a-SiO<sub>2</sub> surface at a coverage of 4.1 OH/nm², band of the symmetric N-C stretch of CH3 bonded to N (one mode per cell) at the reacting site after the step O-H* + O-Hf(C5H5)(NMe2)2* → (O)2Hf(C5H5)(NMe2)* + HNMe2 (earlier: HfCp(NMe2)3 binds at O-H and loses NMe2 as HNMe2), A<sub>cell</sub> = 1.5 nm² / r2SCAN+rVV10 (remark: one small patch, and a learned potential made the glass; the product may have lower forms) / mean internuclear distance r of the bonds taking part in the stretch 1.467 Å / longitudinal interatomic force constant (Cartesian IFC) of the bond 18.2 eV/Å² / fraction of the band's vibrational character from the assigned motion 69 %